Calculated properties

Crystal & Space group & Case & Functional & Remark & γ_surf [J m⁻²] \\
\hline
Ti2Cr2C3N & R-3m & (11-20) surface, 5.9 Å film & HSE06 & doubtful: it includes the strain energy of another functional's geometry & 2.7 \\
Al5Co6Ge(010) surface & Cmmm & 6.0 Å thin film & PBEsol & - & 2.2 \\
CuZrGe(001) surface & Pnma & 3.7 Å thin film & PET-OMat-S (machine-learned potential) & - & 1.7 \\
Cu2ZnSnSeTe3 & Cm & (010) surface, 4.2 Å film & r2SCAN & - & 0.4 \\
AlAg2La8(110) surface & C2/m & 4.9 Å thin film & HSE06 & doubtful: it includes the strain energy of another functional's geometry & 0.8 \\
Li3SmBi2 & P-3m1 & (10-10) surface, 8.1 Å film & PBEsol & - & 0.9 \\
Sc2ZrN3 & P-3m1 & (10-10) surface, 8.3 Å film & HSE06 & doubtful: it includes the strain energy of another functional's geometry & 2.8 \\
RuTa8(110) surface & I4/mmm & 20.7 Å thin film & HSE06 & doubtful: it includes the strain energy of another functional's geometry & 2.8 \\